| formula | system | method | remark | isotropic hyperfine coupling constant of ¹⁷⁷Hf [MHz] | axial part (A∥ − A_iso)/2 of the ¹⁷⁷Hf hyperfine tensor [MHz] |
|---|---|---|---|---|---|
| corundum (Al2O3) | (C_Al–Hf_Al) defect complex, charge +1, spin 1/2, about C3 symmetry, nucleus: Hf with 6 O at 1.99 to 2.08 Å, part of the defect, 3.09 Å from the atom with the most spin | HSE06 | this charge is never the stable one; the isotropic part lacks core polarization | -5.47 | 0.13 |